(100)-oriented Co1 Ge1 Ir1 Si1 surface (space group P2<sub>1</sub>), 18.8 Å thin film by DFT-PBE → mean nearest-neighbour distance 2.384 Å, film thickness (nucleus to nucleus) 17.42 Å, minimum interatomic distance 2.342 Å
Mo1 N2 Nb1 (space group P3m1) by DFT-r2SCAN → E<sub>f</sub> -0.86 eV per atom